Ru(0001) (clean surface), inhibitor layer of diethyl sulfide (bound by Et2S → C2H5S* + C2H5*), 1.57 nm² cell
functional: r2SCAN+rVV10
remark: this method missed its lab check on layers' densities and losses; this form may be reached only by further steps
saturation coverage (until sites run out or further molecules gain over 1.7 eV less than the first): 2.5 molecules per nm²

N on O's site in amorphous In-Ga-Zn oxide (In:Ga:Zn = 1:1:4), at an O site originally bonded to Zn at 1.97 Å, Zn at 1.97 Å, In at 2.08 Å, In at 2.48 Å, Fermi level at the conduction band minimum, against ½N2 and ½O2
functional: r²SCAN
remark: a learned potential made the glass; not checked against measurements, and a related check on crystals missed; one site in one model
formation energy (charge +1): 5.09 eV
formation energy (charge -1): 4.13 eV

monoclinic HfO2 [P21/c, monoclinic], complex formed by a carbon-on-oxygen substitution and a sulfur-on-oxygen substitution, charge +2, at a 3-fold site of O, C1 symmetry, atom: the defect's C, with 1 O, 1 S and 2 Hf as neighbours
functional: r²SCAN
remark: the structure may be metastable in r2SCAN
single-atom (Einstein) wavenumber (stiffest axis, with all other atoms held): 762 cm-1
single-atom (Einstein) wavenumber (middle axis, with all other atoms held): 573 cm-1
single-atom (Einstein) wavenumber (softest axis, with all other atoms held): 514 cm-1

RuO2Br → RuO2 + Br (gas phase)
functional: B2GP-PLYP-D3(BJ)//ωB97X-D3(BJ)
remark: not checked against measurements
bond dissociation energy at 0 K: 2.98 eV

neutral Rh atom interacting with a neutral Re atom in vacuum, lowest electronic state found, spin-unrestricted
functional: scalar-relativistic r2SCAN
net number of unpaired spins (0.4 Å apart): 4
net number of unpaired spins (0.45 Å apart): 4
net number of unpaired spins (0.5 Å apart): 4
net number of unpaired spins (0.6 Å apart): 6
net number of unpaired spins (0.7 Å apart): 6
net number of unpaired spins (0.9 Å apart): 4

adsorbate-free Cu(111), one impact of a neutral 5 eV O atom, incident along the normal, aimed at a point 0.1 Å from the highest Cu atom, on a line that passes 0.10 Å from Cu at the top and 1.36 Å from Cu 2.1 Å below the top, slab at 0 K, at the moment of the greatest force on the projectile
functional: PBEsol on r2SCAN geometries
remark: not checked against measurements; one trajectory, not a mean
potential energy (relative to the slab at rest and the projectile far away): 3.04 eV

diamond cubic Si [Fd-3m, cubic], copper substitutional, charge +1, spin 1, about C3v symmetry, nucleus: Si with 4 Si at 2.35 to 2.36 Å, 3.85 Å from the atom with the most spin, mean of 6 alike
functional: r2SCAN on HSE06 geometries
remark: the ground state is unsure
net spin on the atom (in its Voronoi cell): 0.034 electrons

CuAl2 [I4/mcm, tetragonal], indium-on-copper substitution, rich limits set by the pure elements or spontaneous vacancies, ignoring other compounds
functional: PBEsol on r2SCAN geometries
remark: not checked against measurements
solution energy (Cu-rich, In from bulk In): 1.90 eV
solution energy (Al-rich, In from bulk In): 1.38 eV

adsorbate-free Co(0001) surface, ordered monolayer of the thiol C12H23F3S (R-SH → RS* + ½ H2, R = 12,12,12-trifluorododecyl)
functional: BEEF-vdW on rev-vdW-DF2 geometries
remark: not checked against measurements; a small difference, which magnifies errors
reaction energy per added molecule (on going from 3.17 to 3.81 per nm², negative if favourable): -1.9 eV
reaction energy per added molecule (on going from 3.81 to 4.76 per nm², negative if favourable): -2.0 eV

bixbyite In2O3 [Ia-3], vacancy of O, charge +1, spin 1/2, about C1 symmetry, nucleus: In with 6 O at 2.17 to 2.28 Å, 3.36 Å from the atom with the most spin
functional: PBEsol on HSE06 geometries
remark: probably depends on the cell's size; the isotropic part lacks core polarization
isotropic ¹¹⁵In hyperfine coupling a: 190 MHz
axial ¹¹⁵In hyperfine coupling b (A∥ = a + 2b): 0.35 MHz

the aqueous cleavage of the Si-Ge bond of Si(OSiH3)(GeH3)2-GeH3 (a cluster model of SiGe under its native oxide) by F⁻, 3 further explicit waters, etchant at 1 mol/L, associative path
functional: r2SCAN-D4/SMD//B3LYP-D4
remark: this method missed its lab check; no saddle was found, so a constrained structure stands in for it
Gibbs energy of the second transition state relative to the separated reactants (Si-Ge breaks, 25 °C): 52.6 kJ/mol

amorphous In-Zn oxide (In:Zn = 5:1), In atom (bonded to 6 O at 2.03 to 2.46 Å), defect-free, quenched sample 2
functional: LAK on r2SCAN geometries
remark: such values missed their lab check, which had only other elements; a learned potential made the glass
quadrupole coupling C_Q of ¹¹⁵In: -343 MHz